| Compound | Space group | System | Method | Remark | Result |
|---|---|---|---|---|---|
| Cd2Hg2SiGeSe8 | C2 | - | hybrid DFT (HSE06) | - | formation energy -0.48 eV per atom |
| Ga1 Pd1 Y2 | P4/mmm, No. 123 | (110) surface, slab thickness = 12.4 Å | N12 | doubtful | density of states within about 0.2 eV of the Fermi level 0.703 states/eV per atom |
| Al2AsSb | R-3m | - | hybrid DFT (HSE06) | - | calculated band gap 0.00 eV |
| Zr3Pd4P4 | Immm | - | HISS | - | density of states within about 0.4 eV of the Fermi level 0.249 states/eV per atom |
| LaRhAgGa2 | P4/nmm | (100) surface, 8.6 Å film | OFR2 | doubtful: it includes the strain energy of another functional's geometry | surface energy 1.23 J/m² |
| Sc2Mn2O7 | Fd-3m | Y substituting for Sc, 1 in 8 | r²SCAN+rVV10 | - | net spin moment of the cell 24 μB; largest spin moment on one atom 2.668 μB |
| Mg5TiIr6 | - | (001) film, about 13 Å thick ({110} on the underlying cubic axes), with Cd for the outermost Mg | SOGGA | - | calculated band gap 0.00 eV |
| Cl6 Na1 Rb2 Rh1 | P-3m1, No. 164 | (10-10) surface, slab thickness = 6.0 Å | DFT-LDA | - | electron affinity 3.61 eV |
| As2 Ga2 In1 P1 | Cm, No. 8 | - | DFT (r2SCAN) | - | lattice constant a 13.46 Å; lattice constant b 4.043 Å; lattice constant c 5.755 Å |
| ordered Mg0.2Cd0.6Hg0.2Te | Cm, No. 8 | (010) surface, slab thickness = 6.9 Å | DFT (PBEsol) | - | ionization potential 5.26 eV |
| RhClI2 | - | Te substituting for I in a sheet, 1 in 16 | hybrid DFT (HSE06) | - | lattice constant a 6.728 Å; lattice constant b 11.16 Å; height between the outermost atoms 3.083 Å; mean distance from the doped site to its 2 nearest neighbours 2.555 Å; change in area per atom -0.075 % |
| Co2 La1 | P6/mmm, No. 191 | - | hybrid DFT (HSE06) | - | density of states within about 0.4 eV of the Fermi level 0.477 states/eV per atom; spin polarisation near the Fermi level -24.63 %; largest spin moment on one atom 1.840 μB |
| Co1 Cu3 Ni1 | R3m, No. 160 | (11-20) surface, slab thickness = 7.4 Å | SOGGA | - | density of states within about 0.2 eV of the Fermi level 0.910 states/eV per atom; spin polarisation near the Fermi level -53.20 %; largest spin moment on one atom 1.809 μB |
| Na1 Ni1 O2 | P2_1/c, No. 14 | (010) surface, slab thickness = 9.0 Å | MACE-MPA-0 (machine-learned potential) | - | surface energy 1.21 J/m² |
| Ga1 In5 Se5 Te1 | P3m1, No. 156 | neutral gallium antisite on the indium site (Ga_{In}) (site 4 of 5), supercell size: 36 atoms, reference: pure elements | MACE-MPA-0+D3(BJ) (machine-learned potential) | - | formation energy -0.11 eV |
| Ga1 K1 Se2 | C2/c, No. 15 | - | r²SCAN+rVV10 | - | calculated smallest direct gap 2.956 eV |
| Al1 Ga2 Sr1 | Pnma, No. 62 | (010) surface, slab thickness = 10.4 Å | HISS | - | work function 3.78 eV |
| Pt1 Se8 Sn2 Ta1 | P3m1, No. 156 | - | r²SCAN+rVV10 | - | density of states within about 0.4 eV of the Fermi level 0.193 states/eV per atom |
| Au1 Ba1 Sb1 Te3 | P2_1/m, No. 11 | (010) surface, slab thickness = 11.1 Å | vdW-DF2 | - | electron affinity 3.92 eV |
| Nb2 Ta2 Ti1 | C2/m, No. 12 | (110) surface, slab thickness = 8.7 Å | DFT (r2SCAN) | - | density of states within about 0.2 eV of the Fermi level 1.355 states/eV per atom |
| ZnCr2Te4 | Fd-3m | neutral Zn interstitial, 28-atom cell | BEEF-vdW | - | density of states within about 0.4 eV of the Fermi level 0.287 states/eV per atom; spin polarisation near the Fermi level 79.38 %; net spin moment of the cell 25.79 μB; largest spin moment on one atom 3.349 μB |
| V6RuCo | Pm-3 | Ni substituting for Co, 1 in 4 | hybrid DFT (HSE06) | - | substitution energy -0.49 eV |
| Cr1 Ir1 Ti2 | Fm-3m, No. 225 | iridium-site silver (Ag_{Ir}), 1/8 substitution | SevenNet-0 (machine-learned potential) | - | substitution energy 2.74 eV |
| Al1 In1 N4 Sc1 Y1 | P2/m, No. 10 | neutral yttrium antisite on the scandium site (Y_{Sc}), supercell size: 32 atoms, reference: pure elements | MACE-MPA-0+D3(BJ) (machine-learned potential) | - | formation energy 0.95 eV |
| Ca1 Mg2 S3 | Immm, No. 71 | neutral copper interstitial (Cu_{i}), supercell size: 30 atoms, reference: pure elements | DFT-LDA | doubtful: it includes the strain energy of another functional's geometry | formation energy 2.53 eV |
| zircon GdVO4 | - | - | DFT (PBEsol) | - | largest spin moment on one atom 6.876 μB |
| C1 N3 Nb4 Ta4 | P3m1, No. 156 | tantalum-site tungsten (W_{Ta}) (site 2 of 4), 1/16 substitution | optPBE-vdW | - | density of states within about 0.4 eV of the Fermi level 0.429 states/eV per atom |
| Pd1 Pt2 Y1 | P4/mmm, No. 123 | platinum-site aluminum (Al_{Pt}), 1/16 substitution | DFT (r2SCAN) | - | lattice constant a 4.061 Å; lattice constant c 4.176 Å; mean distance from the doped site to its 12 nearest neighbours 2.883 Å; change in volume per atom 0.185 % |
| Pt3Ni7 | C2/m | - | DFT (PBEsol) | - | longitudinal speed of sound in a polycrystal 5.223 km/s; transverse speed of sound in a polycrystal 2.717 km/s; elastic Debye temperature 396.3 K |
| MoRh4Pt4 | I4/mmm | - | SevenNet-0 (machine-learned potential) | - | formation energy -0.15 eV per atom |
| Ni2 Pd1 Pt1 | R3m, No. 160 | - | DFT (r2SCAN) | - | spin polarisation near the Fermi level -65.38 %; largest spin moment on one atom 1.030 μB |
| ordered InTa0.5Nb0.5O4 | P2, No. 3 | - | DFT (PBEsol) | - | hole mass (harmonic mean over directions) 1.978 m_e; shear modulus (Hill average) 68.29 GPa; Young's modulus (Hill average) 181.6 GPa; highest zone-centre vibration of the computed cell 798.6 cm⁻¹; energy of mixing from InTaO4 and InNbO4 in the P2/c structure -0.050 meV/atom; Poisson's ratio (Hill average) 0.330 |